orthorhombic Li2H4O2BrI in Pmm2, uniaxially strained by +1% along [001]
functional: DFT (LDA)
remark: without LO-TO splitting
highest optical phonon frequency at Γ: 3317 cm-1

rhombohedral potassium lanthanum sulfide in R-3m, uniaxially strained by +3% along [1-100]
functional: PET-OMat-S (machine-learned potential)
remark: without LO-TO splitting
highest optical phonon frequency at Γ: 230 cm-1

Sn2GeSi in P3m1
functional: PET-OMat-S (machine-learned potential)
remark: without LO-TO splitting
highest optical phonon frequency at Γ: 414 cm-1

MoGeO2 in R-3m, -3% uniaxial strain along [11-20], other dimensions held
functional: DFT-PBEsol
remark: without LO-TO splitting
highest optical phonon frequency at Γ: 601 cm-1

tetragonal MgInAlSe4 in I-4, under biaxial strain of +0.5% in the (110) plane
functional: DFT-PBEsol
remark: without LO-TO splitting
highest optical phonon frequency at Γ: 361 cm-1

monoclinic TiReSn2S8 in C2/m
functional: hybrid DFT (HSE06)
remark: without LO-TO splitting
highest optical phonon frequency at Γ: 371 cm-1

monoclinic ordered InP0.2As0.4Sb0.4 in C2/m
functional: DFT (r2SCAN)
remark: without LO-TO splitting
highest optical phonon frequency at Γ: 217 cm-1

cubic ordered Ta0.5Nb0.5W0.5Mo0.5 in F-43m
functional: PET-OMAD-S (machine-learned potential)
remark: without LO-TO splitting
highest optical phonon frequency at Γ: 236 cm-1

trigonal ordered Sc0.25In0.375Ga0.375N in P3m1
functional: PET-MAD-S 1.6 (machine-learned potential)
remark: without LO-TO splitting
highest optical phonon frequency at Γ: 691 cm-1

monoclinic BaHBrCl in Pm, under biaxial strain of +0.5% in the (001) plane
functional: DFT-PBEsol
remark: without LO-TO splitting
highest optical phonon frequency at Γ: 4124 cm-1

rhombohedral BaAsH in R3m
functional: PET-MAD-S 1.6 (machine-learned potential)
remark: without LO-TO splitting
highest optical phonon frequency at Γ: 2029 cm-1

tetragonal Rb2KNbO4 in I-42m
functional: DFT-PBEsol
remark: without LO-TO splitting
highest optical phonon frequency at Γ: 798 cm-1

orthorhombic TiPt5 in Cmmm, fixed TiRu5 cell
functional: DFT (r2SCAN)
remark: without LO-TO splitting
highest optical phonon frequency at Γ: 265 cm-1

monoclinic Tl2SnPbTe3 in Cm
functional: PET-MAD-S 1.6 (machine-learned potential)
remark: without LO-TO splitting
highest optical phonon frequency at Γ: 138 cm-1

monoclinic ordered GaP0.6As0.4 in Cm, pressure: 2 GPa
functional: DFT-PBEsol
remark: without LO-TO splitting
highest optical phonon frequency at Γ: 379 cm-1

orthorhombic Hf3NiN in Cmcm
functional: hybrid DFT (HSE06)
remark: without LO-TO splitting
highest optical phonon frequency at Γ: 520 cm-1

rock-salt SnSe in Fm-3m, -4.5% uniaxial strain along [111], other dimensions held
functional: DFT (r2SCAN)
remark: without LO-TO splitting
highest optical phonon frequency at Γ: 49 cm-1

trigonal TaReS2Se2 in P3m1
functional: rVV10
remark: without LO-TO splitting
highest optical phonon frequency at Γ: 361 cm-1

tetragonal ZrNi2P2 in I4/mmm, under biaxial strain of +0.5% in the (100) plane
functional: DFT (r2SCAN)
remark: without LO-TO splitting
highest optical phonon frequency at Γ: 430 cm-1

tetragonal LaIrAsO in P4/nmm
functional: MACE-MPA-0 (machine-learned potential)
remark: without LO-TO splitting
highest optical phonon frequency at Γ: 406 cm-1

monoclinic YScAl2N4 in C2/m
functional: PET-OMat-S+D3(BJ) (machine-learned potential)
remark: without LO-TO splitting
highest optical phonon frequency at Γ: 671 cm-1

tetragonal TaAu2 in I4/mmm
functional: DFT (r2SCAN)
remark: without LO-TO splitting
highest optical phonon frequency at Γ: 147 cm-1

cubic TlTaF6 in Fm-3m
functional: DFT-PBEsol
remark: without LO-TO splitting
highest optical phonon frequency at Γ: 682 cm-1

tetragonal AuTaF6 in P42/mcm
functional: SevenNet-0 (machine-learned potential)
remark: without LO-TO splitting
highest optical phonon frequency at Γ: 671 cm-1